Simulation summary

According to r2SCAN, Ni₇In₃ (space group C2/m) has a Ni 3d orbital occupancy per atom of 8.9, an occupied Ni 3d band center relative to the Fermi level of -1.61 eV, an In 5s orbital occupancy per atom of 1.2, an occupied In 5s band center relative to the Fermi level of -6.63 eV, an In 5p orbital occupancy per atom of 2.5 and an occupied In 5p band center relative to the Fermi level of -3.99 eV. According to r²SCAN+rVV10, Rb₃Ac₂PuTe₆ (space group C2/m) has an atomic volume of 42 Å³ per atom. According to r²SCAN + spin-orbit coupling, CeGe2O6 (space group C2/c) has a r2SCAN+SOC band gap of 2.22 eV. According to r2SCAN, LaIrCuSi₂ (space group I4̄m2) has a ratio of absorption cross-section to particle volume for a small sphere suspended in water at wavelengths of 400 to 700 nm of 19 μm²/μm³ and a ratio of absorption cross-section to particle volume for a small sphere suspended in water at wavelengths of 700 to 1350 nm of 7.7 μm²/μm³.